Calculated properties

According to HSE06, a Li interstitial in monoclinic HfO₂ (#14) (at the lowest point of the migration energy curve) (remark: not checked against measurements) has a P_min (q = +1, EF at VBM), lowest principal value of the elastic dipole tensor Pij (P > 0 for expansion) of -2.2 eV, an intermediate principal value of the elastic dipole tensor (positive = expansive) for charge state +1, Fermi level at the VBM of 2.9 eV and a P1 in the +1 charge state for EF = Ev (elastic dipole principal values ordered P1 ≥ P2 ≥ P3, positive for dilatation of the crystal) of 8.3 eV.